Calculated properties

* O diffusion along the coincidence interface of W(001) with TiN(001), matched at 8:9 surface cells, rotated by 45°, TiN strained by -0.2% and -0.2%: DFT-PBEsol (remark: the same calculation in r2SCAN missed its lab check; an idealized interface) energy change on segregation from the lowest-energy site in bulk W (negative if energetically favourable) -3.72 eV